Relaxed structures from a DFT study of B at the coincidence interface of Mo(110) with β-Si3N4(0001)

They can include metastable forms and reference structures, such as a clean host or a free molecule. Learned potentials proposed many of the starting structures, and made any amorphous part.

A slab (BMo89N64Si48), relaxed in r2SCAN with the first 43 atoms held:
202
Lattice="0 7.7175 0 -13.6428 0 0 0 0 36.51" pbc="T T F"
N -2.222 1.028 15.489
N -11.529 1.501 15.456
N -6.637 1.457 15.515
Si -1.19 2.458 15.539
N -9.056 4.964 15.523
N -4.761 5.199 15.489
N -13.46 5.405 15.544
Si -8.401 1.648 15.637
Si -4.013 3.615 15.604
N -2.261 3.849 15.639
Si -1.586 5.47 15.646
Si -10.848 7.625 15.613
Si -7.99 6.339 15.655
N -9.079 0.025 15.752
Si -12.052 2.371 16.849
Si -2.784 0.249 16.934
Si -5.623 1.343 16.92
N -0.108 2.521 16.851
Si -5.175 6.053 16.932
N -4.514 7.683 16.855
N -8.998 2.539 17.006
N -4.45 2.666 16.996
N -11.335 4.028 17.02
Si -9.538 4.213 17.011
Si -12.49 5.491 16.966
N -6.906 6.341 17.044
N -11.491 6.929 17.059
N -2.11 6.243 17.164
Mo -10.009 7.399 18.808
Mo -0.08 2.378 18.908
Mo -10.734 2.497 18.911
Mo -8.019 2.453 18.875
Mo -2.741 2.455 18.899
Mo -0.84 5.131 18.929
Mo -3.559 5.167 18.913
Mo -12.633 7.645 18.93
Mo -7.268 7.608 18.887
Mo -5.392 2.706 18.978
Mo -6.336 5.132 18.998
Mo -1.684 7.586 19.049
Mo -4.545 7.692 19.109
Mo -11.815 4.852 19.179
Mo -9.018 5.067 19.243
N -2.362 4.242 6.618
N -9.1 0.044 6.715
N -2.053 7.69 6.693
N -11.546 1.458 6.888
N -6.644 1.482 6.898
N -9.165 4.959 6.914
N -4.967 5.293 6.873
Si -10.791 0.071 7.144
Si -8.222 1.502 7.147
Si -3.991 4.043 7.108
N -0.078 5.205 7.148
Si -1.654 6.11 7.054
Si -8.285 6.277 7.158
Si -0.916 3.729 7.285
Si -2.848 0.057 8.229
Si -5.604 1.476 8.223
Si -12.089 2.286 8.24
N -4.614 0.045 8.262
N -0.238 2.561 8.293
N -4.425 2.84 8.275
N -11.419 3.913 8.267
Si -9.65 4.095 8.27
Si -5.342 6.152 8.251
N -8.94 2.462 8.367
Si -12.457 5.311 8.376
N -7.115 6.39 8.387
N -11.382 6.715 8.353
N -2.303 6.176 8.647
N -2.278 0.974 9.692
Si -1.26 2.367 9.748
N -9.127 0.043 9.771
N -11.673 1.441 9.754
N -6.591 1.529 9.759
Si -8.352 1.659 9.827
Si -4.051 3.687 9.781
N -2.257 3.806 9.758
N -9.134 4.896 9.792
N -4.886 5.247 9.762
Si -8.088 6.314 9.846
Si -10.896 7.584 9.835
N -13.421 5.363 9.855
Si -1.564 5.423 9.925
Si -2.81 0.172 11.172
Si -5.605 1.43 11.192
Si -12.133 2.29 11.193
N -0.253 2.404 11.186
N -4.527 2.828 11.218
N -11.401 3.893 11.236
Si -9.639 4.078 11.237
Si -5.307 6.111 11.201
N -4.573 7.717 11.194
N -8.873 2.487 11.26
Si -12.433 5.317 11.275
N -7.078 6.315 11.261
N -2.062 6.297 11.331
N -11.371 6.731 11.269
N -2.287 1.02 12.623
N -11.608 1.452 12.633
N -6.599 1.47 12.648
Si -1.238 2.435 12.639
N -4.822 5.248 12.647
N -9.09 0.037 12.729
Si -8.36 1.643 12.706
Si -4.035 3.667 12.674
N -2.272 3.858 12.689
N -9.11 4.918 12.678
N -13.426 5.346 12.714
Si -8.049 6.328 12.721
Si -10.847 7.582 12.708
Si -1.559 5.467 12.753
Si -2.805 0.192 14.073
Si -5.609 1.425 14.085
Si -12.104 2.325 14.05
N -0.225 2.447 14.06
N -8.861 2.486 14.148
N -4.523 2.809 14.115
N -11.38 3.932 14.148
Si -9.605 4.089 14.128
Si -12.422 5.352 14.134
Si -5.284 6.101 14.091
N -4.565 7.717 14.107
N -7.044 6.316 14.152
N -2.079 6.306 14.182
N -11.358 6.759 14.162
Mo -11.742 1.157 21.085
Mo -9.006 1.203 21.113
Mo -1.76 3.775 21.108
Mo -13.57 6.317 21.147
Mo -6.295 1.24 21.181
Mo -3.564 1.245 21.163
Mo -0.847 1.192 21.206
Mo -12.67 3.709 21.193
Mo -7.191 3.769 21.234
Mo -4.477 3.813 21.183
Mo -10.84 6.347 21.192
Mo -2.662 6.339 21.179
Mo -8.095 6.414 21.231
Mo -5.406 6.36 21.187
Mo -9.905 3.726 21.251
Mo -13.573 2.463 23.392
Mo -10.842 2.468 23.404
Mo -8.111 2.477 23.419
Mo -5.377 2.492 23.411
Mo -2.654 2.499 23.395
Mo -11.76 5.054 23.411
Mo -9.03 5.063 23.434
Mo -6.304 5.06 23.418
Mo -3.567 5.066 23.398
Mo -0.835 5.05 23.391
Mo -12.656 7.618 23.407
Mo -9.945 7.636 23.402
Mo -7.207 7.642 23.399
Mo -4.477 7.642 23.412
Mo -1.75 7.632 23.393
Mo -11.758 1.196 25.629
Mo -9.019 1.201 25.649
Mo -6.3 1.207 25.642
Mo -3.566 1.201 25.625
Mo -0.839 1.201 25.627
Mo -12.663 3.77 25.633
Mo -9.934 3.771 25.635
Mo -7.206 3.778 25.642
Mo -4.478 3.769 25.629
Mo -1.749 3.768 25.625
Mo -13.574 6.343 25.629
Mo -10.846 6.347 25.644
Mo -8.117 6.353 25.649
Mo -5.386 6.356 25.629
Mo -2.652 6.35 25.621
Mo -3.567 5.054 27.83
Mo -13.58 2.482 27.873
Mo -10.85 2.489 27.878
Mo -8.117 2.502 27.88
Mo -5.387 2.494 27.879
Mo -2.672 2.472 27.879
Mo -11.758 5.058 27.877
Mo -9.025 5.07 27.892
Mo -6.283 5.071 27.871
Mo -0.84 5.059 27.873
Mo -12.667 7.626 27.887
Mo -9.941 7.64 27.867
Mo -7.187 7.625 27.904
Mo -4.487 7.618 27.873
Mo -1.758 7.625 27.871
B -4.969 6.06 29.54
Mo -11.76 1.187 29.999
Mo -9.022 1.216 30.001
Mo -3.578 1.203 29.98
Mo -0.854 1.195 30.005
Mo -6.312 1.261 29.969
Mo -12.672 3.785 30.007
Mo -9.944 3.754 30.005
Mo -7.182 3.756 29.986
Mo -1.769 3.757 29.978
Mo -4.472 3.855 29.983
Mo -13.596 6.34 30.001
Mo -10.814 6.343 30.01
Mo -2.722 6.332 29.973
Mo -8.172 6.382 29.976

A slab (BMo90N64Si48), relaxed in r2SCAN with the first 43 atoms held:
203
Lattice="0 7.7175 0 -13.6428 0 0 0 0 36.51" pbc="T T F"
N -2.222 1.028 15.489
N -11.529 1.501 15.456
N -6.637 1.457 15.515
Si -1.19 2.458 15.539
N -9.056 4.964 15.523
N -4.761 5.199 15.489
N -13.46 5.405 15.544
Si -8.401 1.648 15.637
Si -4.013 3.615 15.604
N -2.261 3.849 15.639
Si -1.586 5.47 15.646
Si -10.848 7.625 15.613
Si -7.99 6.339 15.655
N -9.079 0.025 15.752
Si -12.052 2.371 16.849
Si -2.784 0.249 16.934
Si -5.623 1.343 16.92
N -0.108 2.521 16.851
Si -5.175 6.053 16.932
N -4.514 7.683 16.855
N -8.998 2.539 17.006
N -4.45 2.666 16.996
N -11.335 4.028 17.02
Si -9.538 4.213 17.011
Si -12.49 5.491 16.966
N -6.906 6.341 17.044
N -11.491 6.929 17.059
N -2.11 6.243 17.164
Mo -10.009 7.399 18.808
Mo -0.08 2.378 18.908
Mo -10.734 2.497 18.911
Mo -8.019 2.453 18.875
Mo -2.741 2.455 18.899
Mo -0.84 5.131 18.929
Mo -3.559 5.167 18.913
Mo -12.633 7.645 18.93
Mo -7.268 7.608 18.887
Mo -5.392 2.706 18.978
Mo -6.336 5.132 18.998
Mo -1.684 7.586 19.049
Mo -4.545 7.692 19.109
Mo -11.815 4.852 19.179
Mo -9.018 5.067 19.243
N -2.411 3.794 6.497
N -9.098 0.028 6.713
N -1.875 0.228 6.808
N -11.558 1.437 6.896
N -6.64 1.445 6.904
N -9.151 4.946 6.908
N -4.887 5.222 6.893
Si -10.787 0.058 7.146
Si -8.218 1.483 7.146
Si -3.953 3.921 7.079
N -0.086 5.213 7.13
Si -8.269 6.264 7.151
Si -1.35 6.43 7.173
Si -0.992 3.717 7.253
N -4.593 0.026 8.237
Si -5.609 1.452 8.237
Si -12.1 2.283 8.24
Si -5.3 6.111 8.231
Si -2.848 0.13 8.269
N -0.217 2.624 8.313
N -4.47 2.807 8.323
N -11.4 3.898 8.256
Si -9.632 4.082 8.263
N -8.932 2.447 8.364
Si -12.441 5.278 8.38
N -7.088 6.366 8.373
N -11.386 6.698 8.35
N -2.233 6.222 8.601
N -2.277 1.004 9.722
Si -1.247 2.4 9.745
N -2.271 3.823 9.749
N -9.125 0.024 9.761
N -11.676 1.43 9.754
N -6.596 1.493 9.77
Si -8.353 1.64 9.828
Si -4.068 3.678 9.782
N -9.121 4.884 9.786
N -4.857 5.258 9.766
N -13.419 5.353 9.849
Si -8.071 6.301 9.833
Si -10.896 7.574 9.833
Si -1.565 5.426 9.914
N -4.567 0.004 11.195
Si -2.807 0.184 11.187
Si -5.607 1.429 11.199
Si -12.132 2.286 11.192
N -0.251 2.417 11.192
N -4.537 2.831 11.229
N -11.397 3.889 11.229
Si -9.633 4.071 11.232
Si -5.298 6.114 11.2
N -8.873 2.476 11.257
Si -12.431 5.311 11.273
N -7.071 6.307 11.256
N -2.06 6.304 11.318
N -11.371 6.725 11.268
N -2.283 1.023 12.634
N -11.609 1.448 12.633
Si -1.236 2.44 12.641
N -4.817 5.254 12.648
N -9.089 0.031 12.725
N -6.601 1.466 12.653
Si -8.361 1.638 12.707
Si -4.037 3.67 12.677
N -2.274 3.861 12.685
N -9.107 4.912 12.673
N -13.426 5.346 12.71
Si -1.56 5.468 12.747
Si -8.046 6.323 12.715
Si -10.847 7.578 12.707
Si -12.103 2.324 14.05
N -4.564 0 14.109
Si -2.805 0.191 14.078
Si -5.608 1.426 14.088
N -0.224 2.45 14.062
N -8.862 2.483 14.148
N -4.523 2.81 14.117
N -11.38 3.932 14.145
Si -9.604 4.088 14.126
Si -12.423 5.352 14.133
Si -5.284 6.102 14.091
N -7.044 6.314 14.151
N -2.078 6.306 14.178
N -11.358 6.758 14.162
Mo -11.74 1.156 21.085
Mo -9.003 1.2 21.111
Mo -1.758 3.776 21.105
Mo -13.567 6.317 21.148
Mo -6.294 1.242 21.185
Mo -3.561 1.244 21.163
Mo -0.846 1.192 21.207
Mo -12.667 3.709 21.193
Mo -7.189 3.769 21.231
Mo -4.474 3.813 21.183
Mo -10.84 6.346 21.19
Mo -2.661 6.338 21.179
Mo -8.094 6.411 21.233
Mo -5.403 6.358 21.188
Mo -9.903 3.724 21.252
Mo -13.573 2.462 23.394
Mo -10.837 2.469 23.406
Mo -8.104 2.482 23.423
Mo -5.373 2.491 23.408
Mo -2.658 2.492 23.398
Mo -0.834 5.049 23.395
Mo -11.754 5.055 23.411
Mo -9.024 5.068 23.426
Mo -6.296 5.058 23.42
Mo -3.563 5.062 23.402
Mo -12.653 7.619 23.405
Mo -9.94 7.638 23.4
Mo -7.201 7.643 23.402
Mo -4.472 7.637 23.415
Mo -1.746 7.629 23.393
Mo -11.749 1.199 25.626
Mo -9.016 1.196 25.638
Mo -6.292 1.205 25.641
Mo -3.559 1.201 25.629
Mo -0.833 1.198 25.625
Mo -12.659 3.769 25.625
Mo -9.932 3.771 25.636
Mo -7.202 3.777 25.646
Mo -4.467 3.774 25.645
Mo -1.741 3.769 25.628
Mo -13.573 6.339 25.627
Mo -10.84 6.348 25.643
Mo -2.654 6.348 25.628
Mo -8.113 6.352 25.645
Mo -5.379 6.353 25.639
Mo -10.815 2.527 27.837
Mo -0.86 5.019 27.834
Mo -13.561 2.477 27.868
Mo -8.11 2.494 27.877
Mo -5.374 2.484 27.882
Mo -2.639 2.455 27.887
Mo -11.758 5.064 27.87
Mo -9.031 5.09 27.896
Mo -6.294 5.06 27.884
Mo -3.564 5.05 27.872
Mo -12.66 7.632 27.852
Mo -9.934 7.642 27.883
Mo -7.2 7.639 27.88
Mo -4.472 7.623 27.876
Mo -1.744 7.619 27.878
Mo -9 1.204 30.01
Mo -6.284 1.202 30.001
Mo -3.549 1.182 30.014
Mo -11.707 1.272 29.999
Mo -1.743 3.747 29.981
Mo -12.657 3.775 30.004
Mo -9.929 3.799 29.986
Mo -7.196 3.785 30.003
Mo -4.47 3.764 30.001
Mo -13.612 6.275 29.998
Mo -5.384 6.341 30.003
Mo -2.674 6.346 30.006
Mo -8.121 6.363 30.014
Mo -0.766 1.136 30.113
Mo -10.907 6.411 30.117
B -12.657 7.631 31.263

A slab (BMo90N64Si48, net moment 1 μB), relaxed in r2SCAN with the first 43 atoms held:
203
Lattice="0 7.7175 0 -13.6428 0 0 0 0 36.51" pbc="T T F"
N -2.222 1.028 15.489
N -11.529 1.501 15.456
N -6.637 1.457 15.515
Si -1.19 2.458 15.539
N -9.056 4.964 15.523
N -4.761 5.199 15.489
N -13.46 5.405 15.544
Si -8.401 1.648 15.637
Si -4.013 3.615 15.604
N -2.261 3.849 15.639
Si -1.586 5.47 15.646
Si -10.848 7.625 15.613
Si -7.99 6.339 15.655
N -9.079 0.025 15.752
Si -12.052 2.371 16.849
Si -2.784 0.249 16.934
Si -5.623 1.343 16.92
N -0.108 2.521 16.851
Si -5.175 6.053 16.932
N -4.514 7.683 16.855
N -8.998 2.539 17.006
N -4.45 2.666 16.996
N -11.335 4.028 17.02
Si -9.538 4.213 17.011
Si -12.49 5.491 16.966
N -6.906 6.341 17.044
N -11.491 6.929 17.059
N -2.11 6.243 17.164
Mo -10.009 7.399 18.808
Mo -0.08 2.378 18.908
Mo -10.734 2.497 18.911
Mo -8.019 2.453 18.875
Mo -2.741 2.455 18.899
Mo -0.84 5.131 18.929
Mo -3.559 5.167 18.913
Mo -12.633 7.645 18.93
Mo -7.268 7.608 18.887
Mo -5.392 2.706 18.978
Mo -6.336 5.132 18.998
Mo -1.684 7.586 19.049
Mo -4.545 7.692 19.109
Mo -11.815 4.852 19.179
Mo -9.018 5.067 19.243
Si -0.698 3.834 6.216
N -2.295 4.618 6.468
N -9.312 0.117 6.766
N -4.966 5.424 6.82
N -6.728 1.478 6.898
N -9.217 4.999 6.945
Si -11.176 7.449 6.888
Si -3.887 4.256 7.035
N -1.4 0.205 7.147
N -12.358 1.036 7.073
N -13.615 5.281 7.066
Si -8.316 1.478 7.157
Si -1.474 6.1 7.175
Si -8.423 6.378 7.179
B -0.221 1.049 7.4
Si -5.599 1.573 8.149
N -4.541 0.149 8.184
N -4.384 2.958 8.16
N -11.453 3.807 8.228
Si -5.366 6.235 8.206
N -0.293 2.247 8.335
Si -9.675 4.095 8.278
N -7.147 6.444 8.349
Si -2.791 0.168 8.408
Si -12.165 2.227 8.354
N -8.999 2.461 8.371
Si -12.477 5.234 8.365
N -11.397 6.611 8.426
N -2.328 6.242 8.641
N -6.577 1.575 9.716
Si -4.065 3.739 9.728
N -4.899 5.311 9.72
N -9.111 0.029 9.785
N -2.323 1.042 9.816
N -11.607 1.408 9.791
Si -8.36 1.656 9.816
Si -1.278 2.42 9.767
N -2.288 3.842 9.774
N -9.138 4.89 9.793
N -13.456 5.29 9.844
Si -8.084 6.312 9.835
Si -10.873 7.527 9.818
Si -1.591 5.421 9.92
N -4.591 0.021 11.192
Si -2.836 0.186 11.243
Si -5.613 1.467 11.166
Si -12.119 2.273 11.207
N -0.246 2.426 11.197
N -4.548 2.87 11.177
N -11.4 3.882 11.223
Si -9.636 4.072 11.237
Si -5.319 6.129 11.191
N -8.868 2.483 11.256
Si -12.443 5.302 11.265
N -7.082 6.309 11.254
N -2.067 6.314 11.329
N -11.375 6.709 11.277
N -11.61 1.442 12.645
N -6.601 1.479 12.633
Si -1.233 2.447 12.648
N -4.819 5.263 12.633
N -9.093 0.033 12.731
N -2.293 1.034 12.661
Si -8.363 1.64 12.702
Si -4.04 3.678 12.653
N -2.276 3.863 12.689
N -9.109 4.913 12.677
N -13.431 5.344 12.711
Si -8.053 6.326 12.717
Si -10.851 7.568 12.706
Si -1.561 5.469 12.751
N -4.568 0.001 14.108
Si -2.81 0.191 14.091
Si -5.612 1.431 14.076
Si -12.103 2.324 14.054
N -8.862 2.483 14.147
N -0.223 2.452 14.067
N -4.528 2.818 14.101
N -11.38 3.931 14.143
Si -9.605 4.087 14.128
Si -12.423 5.352 14.131
Si -5.286 6.102 14.087
N -7.045 6.315 14.149
N -2.081 6.306 14.183
N -11.358 6.755 14.167
Mo -11.741 1.158 21.086
Mo -9.004 1.203 21.11
Mo -1.758 3.777 21.105
Mo -13.568 6.318 21.148
Mo -6.294 1.242 21.183
Mo -3.562 1.246 21.162
Mo -0.847 1.194 21.208
Mo -12.668 3.71 21.194
Mo -7.189 3.771 21.232
Mo -4.474 3.814 21.184
Mo -10.84 6.348 21.19
Mo -2.661 6.339 21.179
Mo -8.093 6.414 21.231
Mo -5.403 6.361 21.187
Mo -9.902 3.726 21.252
Mo -13.572 2.466 23.394
Mo -10.839 2.47 23.404
Mo -8.105 2.481 23.422
Mo -5.372 2.494 23.407
Mo -2.655 2.5 23.402
Mo -11.758 5.056 23.41
Mo -9.028 5.065 23.43
Mo -6.298 5.06 23.419
Mo -3.564 5.068 23.401
Mo -0.835 5.052 23.394
Mo -12.654 7.62 23.406
Mo -9.942 7.638 23.399
Mo -7.204 7.644 23.4
Mo -4.472 7.641 23.413
Mo -1.747 7.633 23.392
Mo -11.752 1.198 25.629
Mo -9.022 1.202 25.642
Mo -6.292 1.208 25.641
Mo -3.56 1.205 25.63
Mo -0.834 1.203 25.624
Mo -12.659 3.771 25.632
Mo -9.933 3.772 25.634
Mo -7.2 3.777 25.643
Mo -4.471 3.779 25.641
Mo -1.743 3.774 25.627
Mo -13.572 6.346 25.63
Mo -10.842 6.348 25.643
Mo -2.652 6.348 25.633
Mo -8.114 6.352 25.645
Mo -5.381 6.356 25.639
Mo -13.57 2.488 27.871
Mo -10.842 2.491 27.879
Mo -8.115 2.49 27.88
Mo -5.38 2.489 27.878
Mo -2.652 2.488 27.873
Mo -11.752 5.061 27.874
Mo -9.021 5.065 27.883
Mo -6.292 5.062 27.88
Mo -3.563 5.061 27.875
Mo -0.835 5.061 27.875
Mo -12.662 7.635 27.875
Mo -9.935 7.634 27.878
Mo -7.202 7.637 27.881
Mo -4.474 7.633 27.877
Mo -1.746 7.634 27.874
Mo -11.754 1.205 30.003
Mo -9.024 1.206 30.006
Mo -6.292 1.202 30.003
Mo -3.56 1.205 30.005
Mo -0.835 1.205 30.003
Mo -12.659 3.777 30.005
Mo -9.935 3.775 30.005
Mo -7.2 3.778 30.004
Mo -4.468 3.777 30.003
Mo -1.74 3.777 29.999
Mo -13.57 6.348 30.002
Mo -8.115 6.347 30.005
Mo -5.382 6.35 30.004
Mo -10.842 6.351 30.007
Mo -2.653 6.351 30.001
